Simulation summary

threefold-coordinated Ge with two Si and one Ge neighbours and an unpaired dangling bond, near SiO<sub>2</sub> on relaxed Si<sub>0.75</sub>Ge<sub>0.25</sub>(001), 1.4 Å into the Si0.75Ge0.25 from interface 1, total charge +1, reaction: Ge-H + H in a bond of the channel → bare Ge + H2 | HSE06 + transition-state theory with a kT/h prefactor (remark: one path at one site in one model; this method missed its lab check) | base-10 logarithm of the reverse rate constant (s⁻¹) including zero-point energy at 125 °C: 3.2 | base-10 logarithm of the reverse rate constant (s⁻¹) including zero-point energy at 400 °C: 7.4
SiO<sub>2</sub>/Si<sub>0.5</sub>Ge<sub>0.5</sub>(001) interface with the Si<sub>0.5</sub>Ge<sub>0.5</sub> strained to Si, Si dangling bond (backed by two Si and one Ge, a centre of the Pb family) near the interface, 0.9 Å into the Si0.5Ge0.5 from interface 1, total charge 0, reaction: Si• + H2O → Si-OH + H | HISS + transition-state theory with a kT/h prefactor (remark: one path at one site in one model; the bonds that change differ from those named; the released atom ends up bonded, not free; may include a change elsewhere in the stack; not checked against measurements) | base-10 logarithm of the reverse rate constant (s⁻¹) including zero-point energy at 125 °C: -2.8 | base-10 logarithm of the reverse rate constant (s⁻¹) including zero-point energy at 400 °C: 3.9
a regular Si-Si bond near the interface of SiO2 on relaxed Si0.25Ge0.75(001), 0.7 Å into the Si0.25Ge0.75 from interface 2, total charge 0, reaction: Si-Si + NH3 → Si-NH2 + H-Si | r2SCAN+rVV10 + transition-state theory with a kT/h prefactor (remark: one path at one site in one model; an end point may not be fully relaxed; not checked against measurements) | base-10 logarithm of the reverse rate constant (s⁻¹) including zero-point energy at 125 °C: -12.9 | base-10 logarithm of the reverse rate constant (s⁻¹) including zero-point energy at 400 °C: -2.1
an O vacancy near the interface of SiO2 on the polar faces of 4H-SiC (model 3), 0.6 Å into the amorphous SiO2 from interface 2, the C face, (000-1), of 4H-SiC against SiO2, total charge +1, reaction: among the atoms of Si-H-C, a step that breaks C-H and Si-H and forms C-Si and O-H | HISS + transition-state theory with a kT/h prefactor (remark: one path at one site in one model; a more direct path may be much lower; the products have a lower arrangement; not checked against measurements) | base-10 logarithm of the reverse rate constant (s⁻¹) including zero-point energy at 125 °C: -0.4 | base-10 logarithm of the reverse rate constant (s⁻¹) including zero-point energy at 400 °C: 5.2